Calculated properties

Pd₆Au₅S [Immm]; r2SCAN meta-GGA; principal EFG component Vzz at the S site 0.97 ×10²¹ V/m²; asymmetry parameter η of the S EFG tensor 0.56; S quadrupolar coupling constant CQ (absolute value) 1.63 MHz; highest nuclear quadrupole resonance frequency of sulfur 0.858 MHz
MgIn₆Sn₅ [Cmmm]; r2SCAN meta-GGA; orbital-resolved DOS at EF for In 5s (eV⁻¹ per In atom) 0.14; orbital-resolved DOS at EF for In 5p (eV⁻¹ per In atom) 0.27; orbital-resolved DOS at EF for Sn 5s (eV⁻¹ per Sn atom) 0.084; orbital-resolved DOS at EF for Sn 5p (eV⁻¹ per Sn atom) 0.44
Mg2Ag6Zn3 [C2/m]; r2SCAN meta-GGA; cell volume per atom 16.9 Å^3/atom
CrMnP₂ [P2₁/m]; r2SCAN meta-GGA; principal EFG component Vzz at the Cr site -1.91 ×10²¹ V/m²; asymmetry parameter η of the Cr EFG tensor 0.72; Cr quadrupolar coupling constant CQ (absolute value) 6.91 MHz; highest nuclear quadrupole resonance frequency of chromium 3.74 MHz; principal EFG component Vzz at the Mn site -3.67 ×10²¹ V/m²; asymmetry parameter η of the Mn EFG tensor 0.15
Sr₄SnN₄ [P-1]; r2SCAN meta-GGA; electron effective mass 0.28 m0
Na₃Th₂NpN₆ [C2/m]; r2SCAN shifted to the HSE06 gap; calculated absorption onset energy minus bandgap 0.48 eV; direct-transition absorption onset at α = 10 × 10⁴ cm⁻¹ 3.01 eV; absorption coefficient at 589 nm from direct transitions 0.00 per μm; ideal solar cell efficiency η (thickness L = 0.5 μm, direct absorption) 9.5 %
TaPd₆Cu [P4/mmm]; r2SCAN meta-GGA; ε″ (interband, 3 eV) 18; ε″ (interband, 5 eV) 6.0
HfPt₁₂In₃ [P4/mmm]; r2SCAN meta-GGA; cell volume per atom 16.1 Å^3/atom